First-principles data

Crystal	Symmetry	System	Functional	Remark	E_surf [J/m^2]
chromium tin oxide CrSnO2	R-3m	(01-18)-oriented surface	DFT (r2SCAN)	-	0.7
(10-14)-oriented intermetallic La2IrCu3 surface	R-3m	-	DFT (r2SCAN)	-	1.0
Ti2Pt3	Cmcm	(101) surface	DFT (r2SCAN)	-	1.9
Mg3ZnO4	Cm	(31-3) surface	DFT (r2SCAN)	-	1.4
PtB (platinum monoboride)	R-3m	(01-12)-oriented surface	DFT (r2SCAN)	-	1.5
molybdenum iron silicide Mo2Fe3Si	P63/mmc	(20-21)-oriented surface	DFT (r2SCAN)	-	2.8
S8O (cyclooctasulfur monoxide)	Pca21	(310)-oriented surface	r²SCAN+rVV10	-	0.2
Lu2Sn2O7 (lutetium stannate)	Fd-3m	(110)-oriented surface	r²SCAN+rVV10	-	2.3
YCo(CN)6 (yttrium hexacyanocobaltate)	P63/mmc	(11-22)-oriented surface, no spin	DFT (LDA)	may be polar	0.7
lithium strontium germanide Li3Sr2Ge5	Ibam	(110)-oriented surface	DFT (r2SCAN)	-	0.7
(100)-oriented CdGaSbTe surface	Pmn21	-	r²SCAN+rVV10	-	0.5
CeCu2Ge2	I4/mmm	(105) surface	DFT (r2SCAN)	-	1.2
rubidium palladium germanide Rb6PdGe2	R-3m	(01-12)-oriented surface	DFT-PBEsol	-	0.1
(11-20)-oriented AsNb3Te3 surface	P63/m	-	DFT (r2SCAN)	-	0.9
LaPd2In	P63/mmc	(10-16) surface	DFT (r2SCAN)	-	1.1
Hf3MoZn2	Cmmm	(001) surface	DFT (r2SCAN)	-	1.8